electron-impact cracking of MoF5(SH) gas to MoF4(SH)⁺ + F + 2e⁻ | PBE0-D3(BJ)//ωB97X-D3(BJ) (remark: not checked against measurements) | reaction threshold energy from thermochemistry at 0 K 12.59 eV
C substituting for one Mo atom 2.3 Å beneath the stepped Mo(321) surface, C displaced from the lattice site after relaxation | RPBE on rescaled rev-vdW-DF2 geometries (remark: the same calculation in rev-vdW-DF2 missed its lab check on pure metals; a host atom moved far off its site) | formation energy of substitutional C at the Mo site with respect to CH4(g) − 2 H2(g) and Mo(s) 2.51 eV | impurity segregation energy, E(this site) − E(same site type 4.0 Å deep) -1.49 eV
gas-phase dissociative electron attachment e⁻ + Ti(NEtMe)3 → Ti(NEtMe)2⁻ + NEtMe | r²SCAN-D4//ωB97X-D3(BJ) (remark: not checked against measurements) | reaction threshold energy from thermochemistry at 0 K 3.15 eV
CH3CCHCCH3(ads) on CoSi(100) with Co/Si termination | rev-vdW-DF2 | total net Bader charge summed over the adsorbate atoms -1.57 e | adsorption-induced work function change at a coverage of one adsorbate per 1.17 nm² -0.41 eV | upper end of the adsorbate's harmonic vibrational spectrum 2977 1/cm
gaseous ZrO, name: zirconium monoxide | ωB97M-V without VV10//ωB97X-D3(BJ) (remark: a ground state's spin is unsure; spin-contaminated) | dipole moment μ 3.17 D
gaseous MgF(OH), name: fluoro(hydroxo)magnesium | ωB97X-D3(BJ) | harmonic vibrational wavenumber (mode 1 of 6, in increasing order) 131 1/cm | harmonic vibrational wavenumber (mode 2 of 6, in increasing order) 167 1/cm | harmonic vibrational wavenumber (mode 3 of 6, in increasing order) 173 1/cm | harmonic vibrational wavenumber (mode 4 of 6, in increasing order) 586 1/cm | harmonic vibrational wavenumber (mode 5 of 6, in increasing order) 906 1/cm | harmonic vibrational wavenumber (mode 6 of 6, in increasing order) 4088 1/cm
formation of HCO* and OH* from HCOOH* on rhodium (111) precovered with CO at an areal density of 6.0 × 10¹⁴ cm⁻², supercell area of 1.01 nm² | optB88-vdW//rev-vdW-DF2 (remark: the same calculation in rev-vdW-DF2 missed its lab check on clean surfaces' barriers; the barrier may be too high, as the path starts above the reactants' lowest state) | activation energy (E_a) relative to the adsorbed reactant state 0.73 eV | activation energy of the reverse reaction from the separately adsorbed products 0.53 eV
5-layer stack of BN in Ab Ca Bc Cb Ba stacking, stacking written from the bottom layer up, anion sites capitalized | r²SCAN+rVV10 (remark: not checked against measurements) | E_b per interface 21.49 meV/Å² | potential step ΔV (upper minus lower vacuum) -124.2 mV | out-of-plane 2D polarisation (positive upwards) -1.100 pC/m
Si(111) with a full layer of H, one on each top Si atom, etch step (*Si)SiH2F → *SiF + SiH2(g) (SiH2 leaving), 1.15 nm² supercell | ωB97M-V//r²SCAN+rVV10 with a CCSD(T) cluster correction (remark: r2SCAN+rVV10 missed its lab check on desorption; a structure isn't fully relaxed) | E_rxn to the isolated products 2.89 eV
charge-compensated Y-doped tetragonal HfO2 (P42/nmc) with Y on 6.25% of cation sites and vacancies on 1.56% of O sites, Hf30Y2O63 SQS supercell, one configuration, matched to the polar phase's (001) plane at 0% biaxial strain, own lowest-energy orientation | r²SCAN+rVV10 (remark: not checked against measurements; the tetragonal cell is distorted, and is tetragonal only on average) | mean high-frequency relative permittivity 4.66
a free-standing (-101) film of 8 cation layers cut from monoclinic (P21/c) ZrO2, with 1 × (O replaced by 2 F) on each face per 35 Å² cell | r²SCAN+rVV10 (remark: not checked against measurements; the k-mesh can miss a band edge) | average bulk-based EA of the two surfaces 4.47 eV
gas-phase ion-pair formation e⁻ + Si(OH)(OMe)2 → Si(OMe)2⁺ + OH⁻ + e⁻ | B2GP-PLYP-D3(BJ)//ωB97X-D3(BJ) (remark: not checked against measurements) | reaction threshold energy from thermochemistry at 0 K 10.06 eV
OH/H2O-terminated AlN(0001) (3:1 ratio, all surface Al atoms capped), band of the O-H stretch of weakly hydrogen-bonded OH bonded to Al (the lower in wavenumber of 2 such; 5 modes per cell), 1.0 nm² surface cell | DFT-PBEsol (remark: the slab has an unscreened polarization field) | d_avg of the bonds involved in the stretching mode 0.981 Å
Ta (space group Im-3m), Cu on Ta's site at the top of the slip by 1/2[1-11] on (110) | DFT-r2SCAN (remark: not checked against measurements) | E_seg at the site nearest the fault plane, negative for binding -0.130 eV | change in fault energy per 1% of sites, estimated for a dilute random solid solution -3.4 mJ/m²
gas-phase reaction InH2(NHtBu) → InH2(NH2) + Me2C=CH2 | transition-state theory on ωB97M(2)//PBE0-D3(BJ) (remark: not checked against measurements) | log10(k∞/s⁻¹) at 200 °C -18.5 | log10(k∞/s⁻¹) at 300 °C -12.9 | log10(k∞/s⁻¹) at 400 °C -8.9
Sc3OsC4 (space group Immm), r2SCAN structure, axes a < b < c | DFT-PBEsol | areal ballistic conductance for transport normal to the (111) plane 0.472 ×10¹⁵ S/m²